Calculated properties

Compound	Symmetry	Theory	Cell volume per atom [A^3/atom]
LaMgGa4	P6/mmm	SCAN+rVV10	20.2